First-principles data

Compound & Symmetry & System & Method & Remark & Result \\
\hline
melilite-type Be$_{2}$Pr$_{2}$GeO$_{7}$ & - & (100) facet, 3.8 Å slab & HSE06 & not the ground state & ionization energy 5.8 eV \\
TaMnPt$_{2}$ & P4/mmm & Nb$_{\mathrm{Ta}}$ defect, 1 in every 8 substituted & r²SCAN & doubtful: the average over energy may be far from the value at the Fermi level itself, and can even change the other way & density of states within about 0.4 eV of the Fermi level 0.395 states/eV per atom; spin polarisation near the Fermi level -39.35 % \\
La$_{5}$InTe$_{4}$ & I4/m & P$_{\mathrm{Te}}$ defect, 1 in every 16 substituted & LDA & - & density of states within about 0.4 eV of the Fermi level 0.467 states/eV per atom \\
MoSi3C4 & P1 & neutral C vacancy (site 2 of 4), 32-atom cell & r²SCAN & doubtful: the cells may differ in a second way, such as a distortion that only some of them made, so their differences needn't come from the stated change & largest shift of a host atom 0.400 Å \\
Sr$_{3}$La$_{3}$ScSe$_{8}$ & R-3m & - & r²SCAN & - & density of states within about 0.4 eV of the Fermi level 0.387 states/eV per atom \\
Nb$_{2}$W$_{2}$S$_{5}$Se$_{3}$ & Cm & v$_{\mathrm{Se}}^{0}$ defect (site 3 of 3), 24-atom host supercell, chemical potentials taken from the elemental phases & r²SCAN+rVV10 & - & formation energy 3.5 eV \\
CsSnF2Br & Cm & neutral Li interstitial, 35-atom cell & r²SCAN & - & computed widest gap near the Fermi level 1.951 eV; computed gap between filled and empty levels 1.039 eV \\
WC-type HfS & P-6m2 & (11-20) facet, 6.7 Å slab & r²SCAN & - & computed band gap 0.0 eV \\
La2SeSTe4 & Amm2 & - & HSE06+D3(BJ) & doubtful: it includes the strain energy of another functional's geometry & formation energy -1.5 eV/atom \\
Ag$_{2}$In & P-6m2 & - & r²SCAN+D3(BJ)-ATM+SOC & doubtful & density of states within about 0.4 eV of the Fermi level 0.245 states/eV per atom \\
Mg$_{2}$Ni$_{3}$As & P6$_{3}$/mmc & (10-10) facet, 12.9 Å slab & PBEsol & - & surface energy 1.7 J/m2 \\
Ga$_{4}$Al$_{4}$Se$_{7}$S & P3m1 & v$_{\mathrm{Ga}}^{0}$ defect (site 4 of 4), 48-atom host supercell, chemical potentials taken from the elemental phases & MS-PBEl & doubtful: it includes the strain energy of another functional's geometry & formation energy 1.7 eV \\
Sc$_{2}$S$_{3}$ & P-3m1 & - & LDA & - & mean electron effective mass 0.71 m_e \\
RbHS & R3m & (11-20) surface, 12.9 Å film & HSE06 & - & electron affinity 1.4 eV \\
Ca$_{3}$Pd$_{2}$ & P4/mbm & - & HSE06 & - & density of states within about 0.2 eV of the Fermi level 0.344 states/eV per atom \\
Cu$_{2}$O$_{3}$ & Fdd2 & - & r²SCAN & - & lattice constant a 9.577 Å; lattice constant b 11.88 Å; lattice constant c 3.447 Å \\
RuPtNi$_{2}$Al$_{2}$ & P4mm & - & HISS & - & density of states within about 0.4 eV of the Fermi level 0.525 states/eV per atom \\
ordered Mg$_{0.75}$Hg$_{0.25}$Se & P-43m & S$_{\mathrm{Se}}$ defect, 1 in every 16 substituted & HSE06 & - & computed widest gap near the Fermi level 2.305 eV; computed gap between filled and empty levels 2.305 eV \\
K$_{2}$SiAs$_{2}$ & Ibam & Se$_{\mathrm{As}}$ defect, 1 in every 12 substituted & PBEsol+D3(BJ) & - & net spin moment of the cell 1 μB; largest spin moment on one atom 0.306 μB \\
ZrHgS$_{2}$ & R-3m & (11-20) facet, 7.2 Å slab & HSE06 & - & surface energy 0.5 J/m2 \\
La$_{2}$Rh$_{2}$In & P4/mbm & (100) facet, 7.6 Å slab & HSE12 & doubtful: it includes the strain energy of another functional's geometry & surface energy 0.9 J/m2 \\
Ca$_{2}$BiSb & R3m & - & PET-OMat-S (machine-learned potential) & - & elastic constant C44 17.11 GPa; Poisson's ratio (Hill average) 0.293; longitudinal speed of sound in a polycrystal 3.276 km/s; transverse speed of sound in a polycrystal 1.771 km/s; elastic Debye temperature 180.7 K \\
Fe$_{5}$CoNi$_{4}$ & - & (110)-oriented film, ~8 Å thick ({310} of the parent tetragonal lattice), outermost Fe replaced by Mn & HSE06 & doubtful: the cells may be in different spin or electronic states, so their differences needn't come from the stated change & density of states within about 0.2 eV of the Fermi level 0.219 states/eV per atom; spin polarisation near the Fermi level -11.45 % \\
Pb$_{7}$S$_{2}$Te$_{5}$ & P-1 & Na$_{\mathrm{Pb}}$ defect (next to 6 Te), 1 in every 14 substituted & PBEsol & - & substitution energy -0.4 eV \\
Zr$_{2}$O & P-3m1 & C$_{\mathrm{O}}$ defect, 1 in every 9 substituted & rMS-RPBEl & doubtful: it includes the strain energy of another functional's geometry & substitution energy 2.8 eV \\
NbPdTe$_{2}$ & P2$_{1}$/c & 2D form, number of layers: 2 & rVV10 & - & work function 4.6 eV \\
LaCo$_{2}$Ga$_{5}$ & Immm & (100) facet, 6.0 Å slab & HSE06 & - & work function 4.1 eV \\
ordered Hg$_{0.75}$Zn$_{0.25}$Te & R3m & Zn-site vanadium, 1 in every 4 substituted & HLE16 & doubtful: the moment doesn't fit the electron count, so bands are partly filled on this k-mesh & computed widest gap near the Fermi level 0.219 eV; computed gap between filled and empty levels 0.000 eV \\
Sr$_{2}$NbN$_{3}$ & C2/c & Hf$_{\mathrm{Nb}}$ defect, 1 in every 4 substituted & LDA & - & net spin moment of the cell 1.001 μB; largest spin moment on one atom 0.297 μB \\
Fe$_{14}$ZnGe & Cmmm & - & PBEsol+DMFT & - & largest lasting moment of a d shell in the paramagnet 2.183 μB; largest instantaneous moment of a d shell 2.533 μB \\
Sn$_{2}$O$_{3}$ & R-3 & 2D form, layer count 1 & r²SCAN+rVV10 & - & mean distance to the nearest neighbour 2.079 Å; height between the outermost atoms 4.426 Å; lattice constant a 5.309 Å \\
Rb$_{2}$GeAs$_{2}$ & Ibam & - & PBEsol & - & computed widest gap near the Fermi level 0.830 eV; computed gap between filled and empty levels 0.830 eV \\